When a surface Hf atom (bonded to 6 O, and to Br of the adsorbate; 3.1 Å below the adsorbate-free surface's top heavy atom) beside intact adsorbed SiBr4 on amorphous HfO2 bearing 6.7 OH groups per square nanometer (adsorbed at a surface density of 0.84 × 10¹⁴ per cm²) is calculated with r2SCAN+rVV10 (remark: one small patch, and a learned potential made the glass; at best metastable, as a reacted form is lower), the shortest Hf-O bond distance is 2.05 Å, the longest Hf-O bond distance is 2.20 Å and the length of the Hf-Br bond to the adsorbed species is 2.87 Å.